Simulation summary

Na2InGa3O6, sheet; DFT-PBE (remark: doubtful: the cell and its end members may not have kept one structure); energy of mixing from InGaO2 and NaGaO2 as such sheets -100.1 meV/atom